the gas-phase reaction [AlCl2(OH)]2 → 2 AlCl2(OH) was studied in CCSD(T)//PBE0-D3(BJ) (remark: not checked against measurements), where its 298 K dissociation enthalpy equals 264.8 kJ/mol.